With CCSD(T)//ωB97X-D3(BJ), we obtain for the gas-phase ion-pair formation e⁻ + PbMe → Pb⁺ + CH3⁻ + e⁻ (remark: not checked against measurements) a thermodynamic threshold energy at 0 K of 8.51 eV.

Calculations on the gas-phase dissociative ionization e⁻ + MoO2FCl → MoO2F + Cl⁺ + 2 e⁻ with r2SCAN-D4//ωB97X-D3(BJ) (remark: not checked against measurements) yield a thermodynamic threshold energy at 0 K of 17.46 eV.

Calculations on the gas-phase dissociative electron attachment e⁻ + B2(OH)4 → HOB(OH)B(O)OH + H⁻ (parent molecule: tetrahydroxydiboron) with r2SCAN-D4//ωB97X-D3(BJ) (remark: not checked against measurements) yield a thermodynamic threshold energy at 0 K of 3.50 eV.

With CCSD(T)//ωB97X-D3(BJ), we obtain for the loss of F⁻ from PF₄ on gas-phase electron attachment to leave neutral PF₃ (remark: not checked against measurements) a thermodynamic threshold energy at 0 K of -1.02 eV.